DFT results

formula; space group; system; theory; phonon-limited resistivity at 77 K by Ziman's formula in r2SCAN, with any correction for spin-orbit coupling [μΩ cm]
TiSb2 (titanium diantimonide); I4/mcm, tetragonal; -; the Boltzmann equation for a metal (r2SCAN, scaled by Ziman's formula, with PBEsol's spin-orbit correction); 8.88
Sc3PtAl3Ge2; P-62m, hexagonal; -; the Boltzmann equation for a metal (r2SCAN, scaled by Ziman's formula, with PBEsol's spin-orbit correction); 8.06
Rh4Sn3As; Pm, monoclinic; -; the Boltzmann equation for a metal (r2SCAN, scaled by Ziman's formula, with PBEsol's spin-orbit correction); 8.10
Th2C2As; C2/c, monoclinic; -; the Boltzmann equation for a metal (r2SCAN, scaled by Ziman's formula, with PBEsol's spin-orbit correction); 10.17
Pt2S3 (platinum sesquisulfide); R-3m, rhombohedral; -; the Boltzmann equation for a metal (r2SCAN, scaled by Ziman's formula, with PBEsol's spin-orbit correction); 11.25
LuNi2B2C (lutetium nickel borocarbide); I4/mmm, tetragonal; -; the Boltzmann equation for a metal (r2SCAN, scaled by Ziman's formula, with PBEsol's spin-orbit correction); 5.70
TaBSe; R-3m, rhombohedral; -; the Boltzmann equation for a metal (r2SCAN, scaled by Ziman's formula, with PBEsol's spin-orbit correction); 6.46
TaTc; Pm-3m, cubic; -; the Boltzmann equation for a metal (r2SCAN, scaled by Ziman's formula, with PBEsol's spin-orbit correction); 0.48
Hf3Re2Au; P4/mmm, tetragonal; -; the Boltzmann equation for a metal (r2SCAN, scaled by Ziman's formula, with PBEsol's spin-orbit correction); 7.32
Hf3SiC; Cmcm, orthorhombic; -; the Boltzmann equation for a metal (r2SCAN, scaled by Ziman's formula, with PBEsol's spin-orbit correction); 4.19
η-Hf3N2; R-3m, rhombohedral; -; the Boltzmann equation for a metal (r2SCAN, scaled by Ziman's formula, with PBEsol's spin-orbit correction); 3.88
TaTeS; P21/m, monoclinic; -; the Boltzmann equation for a metal (r2SCAN, scaled by Ziman's formula, with PBEsol's spin-orbit correction); 35.37
Hf2In5; P4/mbm; -; the Boltzmann equation for a metal (r2SCAN, scaled by Ziman's formula, with PBEsol's spin-orbit correction); 6.24
BaIrIn2; Cmcm, orthorhombic; -; the Boltzmann equation for a metal (r2SCAN, scaled by Ziman's formula, with PBEsol's spin-orbit correction); 10.20
rock-salt ScBi; Fm-3m; -; the Boltzmann equation for a metal (r2SCAN, scaled by Ziman's formula, with PBEsol's spin-orbit correction); 3.86
TlCu2Te2; I4/mmm, tetragonal; -; the Boltzmann equation for a metal (r2SCAN, scaled by Ziman's formula, with PBEsol's spin-orbit correction); 10.03
Sc3Hf2Sb3; P63/mcm, hexagonal; -; the Boltzmann equation for a metal (r2SCAN, scaled by Ziman's formula, with PBEsol's spin-orbit correction); 4.95
BiSc3Te2; Cmcm, orthorhombic; spin-orbit: if heavy; the Boltzmann equation for a metal (r2SCAN, scaled by Ziman's formula, with PBEsol's spin-orbit correction); 4.64
CaMgPt; Pnma; -; the Boltzmann equation for a metal (r2SCAN, scaled by Ziman's formula, with PBEsol's spin-orbit correction); 2.21
HfTi2Al5; I4/mmm, tetragonal; -; the Boltzmann equation for a metal (r2SCAN, scaled by Ziman's formula, with PBEsol's spin-orbit correction); 1.88
Sr3Hg2; P4/mbm, tetragonal; -; the Boltzmann equation for a metal (r2SCAN, scaled by Ziman's formula, with PBEsol's spin-orbit correction); 20.64
Sc3PbC; Pm-3m, cubic; -; the Boltzmann equation for a metal (r2SCAN, scaled by Ziman's formula, with PBEsol's spin-orbit correction); 2.45
NaPt5Be4; Pmmm; spin-orbit: if heavy; the Boltzmann equation for a metal (r2SCAN, scaled by Ziman's formula, with PBEsol's spin-orbit correction); 2.28
La8NiIr5; I-4, tetragonal; -; the Boltzmann equation for a metal (r2SCAN, scaled by Ziman's formula, with PBEsol's spin-orbit correction); 23.07
HfMoSi; Pnma; -; the Boltzmann equation for a metal (r2SCAN, scaled by Ziman's formula, with PBEsol's spin-orbit correction); 5.28
SrAu2Sb2; P21/m, monoclinic; -; the Boltzmann equation for a metal (r2SCAN, scaled by Ziman's formula, with PBEsol's spin-orbit correction); 14.76
NiAuSb2; P-3m1, trigonal; -; the Boltzmann equation for a metal (r2SCAN, scaled by Ziman's formula, with PBEsol's spin-orbit correction); 2.79
Zr6PtBi2; P-62m, hexagonal; -; the Boltzmann equation for a metal (r2SCAN, scaled by Ziman's formula, with PBEsol's spin-orbit correction); 9.49
Zr3TlO; Cmcm, orthorhombic; -; the Boltzmann equation for a metal (r2SCAN, scaled by Ziman's formula, with PBEsol's spin-orbit correction); 11.86
Ti2TaAlC2; P63/mmc, hexagonal; -; the Boltzmann equation for a metal (r2SCAN, scaled by Ziman's formula, with PBEsol's spin-orbit correction); 2.15
InTaS2; P-6m2; -; the Boltzmann equation for a metal (r2SCAN, scaled by Ziman's formula, with PBEsol's spin-orbit correction); 8.28
LiMg3Hg; Cmcm; -; the Boltzmann equation for a metal (r2SCAN, scaled by Ziman's formula, with PBEsol's spin-orbit correction); 1.28